Crystal; Symmetry; Case; Functional; Result; measured
Tl2SrO2; P-3m1; -; r²SCAN; formation energy -1.62 eV per atom; -
CdGaPS; R3m, #160; -; r²SCAN; "density 4.52 g/cm³; energy above competing phases 39 meV/atom; cohesive energy 3.19 eV/atom"; -
CuAlGeSe4; I-4, #82; -; HSE; calculated band gap 2.02 eV; CuAlGeSe4 (tetragonal): band gap = 2.25 eV
SrPbSb2; P4/mmm; wavelength: 532, thickness: 10; PBEsol, for the best-conducting or the mean polarisation; energy of the lowest plasmon for the best-conducting or the mean polarisation 13.20 eV; -
YSbBr6; R-3, #148; -; r²SCAN+rVV10, calibrated; isomer shift of ¹²¹Sb -9.68 mm/s; -
Ta6NbAl; I212121, #24; -; r²SCAN; formation energy -0.13 eV per atom; -
AgTe3; Im-3m, #229; -; r²SCAN; "width of the clear window above the lowest plasmon 0.00 eV; width of the hyperbolic range of photon energy 0.00 eV; chroma C* 31; lightness L* 94; redness a* -9; yellowness b* 29"; -
Sc3Rh2Ir; P-3m1, #164; -; r²SCAN; formation energy -1.10 eV per atom; -
W4P4Se5S6; P3; -; r²SCAN+rVV10; calculated band gap 1.59 eV; -
BiI2Br; Pnma, #62; -; r²SCAN+D4; "density 5.43 g/cm³; energy above competing phases 41 meV/atom"; -
Y2MgCBr4; P-3m1, #164; -; rev-vdW-DF2; density 4.50 g/cm³; -
Cd2B5O9I·H2O; P1, #1; gap: HSE06, wavelength: 532, thickness: 500; PBEsol with independent particles and HSE06's gap; electronic permittivity by independent particles 3.49; -
cesium hexafluorostannate (Cs2SnF6); Fm-3m, #225; -; r²SCAN; formation energy -3.00 eV per atom; -
AlSeBr; P21/c, #14; -; HSE; calculated band gap 4.58 eV; -
Na2Ra; P63/mmc, #194; -; linear response in PBEsol; electron-phonon coupling λ 0.16; -
Ba2Ga2Se; R-3m, #166; -; r²SCAN+rVV10; "spin polarisation of the current, negative for the minority spin 0.0 %; root-mean-square Fermi velocity 3.81 10⁵ m/s; lowest plasma frequency of any direction 1.22 eV; resistivity times mean free path 53.0 10⁻¹⁶ Ω m²; resistivity times mean free path, along the best axis 42.3 10⁻¹⁶ Ω m²; resistivity times mean free path, along the worst axis 107.3 10⁻¹⁶ Ω m²"; -